(110) face of bare tantalum, ordered monolayer of the thiol C18H38S (R-SH → RS* + ½ H2, R = octadecyl) by rev-vdW-DF2 (remark: not checked against measurements; a small difference, which magnifies errors) -> ΔE per added molecule (3.72 → 4.35 molecules/nm², ΔE < 0 favorable) -3.7 eV, ΔE per added molecule (4.35 → 5.21 molecules/nm², ΔE < 0 favorable) -3.2 eV
unfunctionalized NiAl(110), ordered monolayer of the amine C10H6F17N (R-NH2 → RNH2*, R = 1H,1H,2H,2H-perfluorodecyl) by rev-vdW-DF2 (remark: not checked against measurements; a small difference, which magnifies errors) -> ΔE per added molecule (2.47 → 2.89 molecules/nm², ΔE < 0 favorable) -1.2 eV, ΔE per added molecule (2.89 → 3.46 molecules/nm², ΔE < 0 favorable) -1.2 eV